TPSS gives BaPbHgO2I2 (Cm) (remark: doubtful: it includes the strain energy of another functional's geometry) a formation energy from the elements of -1.35 eV/atom. rev-vdW-DF2 gives HgCl2 (P-3m1, No. 164) a formation energy from the elements of -0.69 eV/atom. When HgCl2 (Pnma) is measured, the formation enthalpy is -53.6 kcal/mol, or -0.775 eV/atom (298 K). RPA@r2SCAN predicts that TaV2N3 (R32, No. 155) has a formation energy from the elements of -1.20 eV/atom. RPA@PBEsol gives YCo2B2 (I4/mmm, No. 139) (remark: doubtful: it includes the strain energy of another functional's geometry) a formation energy from the elements of -0.51 eV/atom. DFT-PBEsol predicts that CrFe3Te4 (P-43m, No. 215) has a formation energy from the elements of 0.16 eV/atom. DFT-r2SCAN predicts that In2ZnN (Cmcm) has a formation energy from the elements of 0.22 eV/atom. DFT-HSE06 predicts that SrTiIrGa (F-43m) has a formation energy from the elements of -0.17 eV/atom. PET-OMat-S (machine-learned potential) gives FeNi12Ag3 (P4/mmm, No. 123) a formation energy from the elements of 0.15 eV/atom. DFT-HSE06 gives ordered WS0.5Se1.5 (Pmm2, No. 25) (remark: doubtful: it includes the strain energy of another functional's geometry) a formation energy from the elements of -0.66 eV/atom. DFT-PBEsol predicts that SrC6 (Pm-3m, No. 221) has a formation energy from the elements of 1.87 eV/atom. r2SCAN-L predicts that Pt2AuSn4 (R-3m) (remark: doubtful: it includes the strain energy of another functional's geometry) has a formation energy from the elements of -0.36 eV/atom. DFT-PBEsol gives In6AlGaPtO8 (F-43m, No. 216) a formation energy from the elements of -1.65 eV/atom. PET-MAD-S 1.6+D3(BJ) (machine-learned potential) gives BaSrB2F10 (Imm2) a formation energy from the elements of -3.66 eV/atom. DFT-PBEsol gives PbMgSe2 (P4/mmm, No. 123) a formation energy from the elements of -0.78 eV/atom. SevenNet-l3i5 (machine-learned potential) gives Mg2VSb3 (Cmcm, No. 63) a formation energy from the elements of 0.05 eV/atom. DFT (LDA) predicts that PdIrSi2 (P4mm, No. 99) has a formation energy from the elements of -0.58 eV/atom. PET-MAD-S 1.6+D3(BJ) (machine-learned potential) gives Hg2Zn2S3Se (R3m) a formation energy from the elements of -0.59 eV/atom. PET-OMat-S (machine-learned potential) predicts that MnZn12 (Im-3, No. 204) has a formation energy from the elements of 0.04 eV/atom. PET-OMat-S (machine-learned potential) predicts that FeCu9Zn2 (P4/mmm, No. 123) has a formation energy from the elements of 0.01 eV/atom. DFT-HSE06 predicts that ScGa2AlN4 (Pmm2) has a formation energy from the elements of -1.07 eV/atom. DFT-HSE06 predicts that LaIn2 (Cmmm, No. 65) has a formation energy from the elements of -0.65 eV/atom. PET-OMat-S (machine-learned potential) predicts that Zr3CrAl2C2 (P3m1, No. 156) has a formation energy from the elements of -0.51 eV/atom. DFT (LDA) gives ordered Sn0.4Ge0.6S0.2Se0.8 (R3m, No. 160) (remark: doubtful: it includes the strain energy of another functional's geometry) a formation energy from the elements of -0.36 eV/atom. DFT-HSE06 predicts that Sr3LaSe4 (Cmmm, No. 65) (remark: doubtful: it includes the strain energy of another functional's geometry) has a formation energy from the elements of -2.21 eV/atom.